First-principles data

(111) face of silicon with every top atom singly terminated by hydrogen and a subsequent HF loading of 0.9 nm⁻², recoil ejection of SiF from the surface, SiF with 3 Si-Si bonds to the surface given 9.024 eV of translational energy straight out along the normal, its Si starting 1.63 Å under the highest atom, single run in a 1.15 nm² cell at 0 K by r²SCAN molecular dynamics → restoring force on the SiF group at t = 8.76 fs 3.05 eV/Å, restoring force on the SiF group at t = 17.76 fs 4.54 eV/Å, restoring force on the SiF group at t = 29.76 fs 4.34 eV/Å, restoring force on the SiF group at t = 43.26 fs 2.96 eV/Å, restoring force on the SiF group at t = 62.76 fs 1.12 eV/Å, restoring force on the SiF group at t = 88.26 fs 0.90 eV/Å